- Na2MnSe2S in C2/m, No. 12: r2SCAN mh at 3° to [100] 0.47 m₀, effective hole mass parallel to b 1.8 m₀, hole effective mass at 3 degrees from the direction perpendicular to the ab plane 2.0 m₀
- Fr2LiTaTe4 in Fddd, No. 70: r2SCAN+rVV10 minimum Ta–Te interatomic distance 2.61 Å, minimum Li–Te interatomic distance 2.75 Å, minimum Fr–Te interatomic distance 3.92 Å
- Cr2MnCo5 in I4/mmm: r2SCAN log-log slope of magnetic moment versus volume 1.08, bulk modulus of elasticity 135 GPa
- C11H19NO6 in P-1, No. 2: r2SCAN+rVV10 E_f -0.5 eV/atom
- Ca3MgCu in P21/m: r2SCAN hyperbolic spectral bandwidth Δ(ħω) 0.00 eV, mean imaginary part of the interband dielectric function from 800 to 2500 nm 30
- SnRuSbO6 in P42nm: r2SCAN shifted to the HSE06 gap static index of refraction (electronic only) 2.24, high-frequency relative permittivity 5.03, n(589 nm) 2.45, static electronic birefringence 0.225, birefringence at 589 nm 0.381, direct absorption onset at α = 1 μm⁻¹ 2.06 eV
- CaAg2NiF6 in Pmmn, No. 59: r2SCAN+U shifted to the HSE06 gap static index of refraction (electronic only) 1.59, high-frequency relative permittivity 2.53, n(589 nm) 1.61, static electronic birefringence 0.007, birefringence at 589 nm 0.009, V-number 46
- Sc6Ir5 in Immm, No. 71: r2SCAN shear modulus 65.3 GPa, Young's modulus E 171 GPa, Poisson's ratio σ 0.31, density 10.4 g/cm3, bulk modulus of elasticity 149 GPa, universal anisotropy index (5G_V/GR + KV/KR − 6) 0.12
- Na2Ti3Cl8 in C2/m, No. 12: r2SCAN + SOC magnetocrystalline anisotropy K 0.015 MJ/m³, magnetocrystalline anisotropy energy 0.010 meV per magnetic atom, spin contribution to the magnetization 0.07 T
- Li2VF5·H2O in P-1, No. 2: r2SCAN+U conduction-band density-of-states effective mass 36 m₀, effective conduction band density of states (300 K) 5.3e+21 cm^-3, energy difference from the first conduction band to the next with the same spin 0.00 eV, energy of the opposite-spin conduction band minimum above the CBM 1.25 eV, mh 38 m₀, mh* (DOS) 13 m₀
- LaYSb2 in R-3m, No. 166: r2SCAN+rVV10 ε2 at 3 eV excluding the intraband (Drude) term 11, ε2 at 5 eV excluding the intraband (Drude) term 9.3
- La3PdSi2 in Pnma: r2SCAN N_5d(EF) of La in states/(eV·La atom) 0.58, N_4f(EF) of La in states/(eV·La atom) 0.052, N_4d(EF) of Pd in states/(eV·Pd atom) 0.12, N_3p(EF) of Si in states/(eV·Si atom) 0.20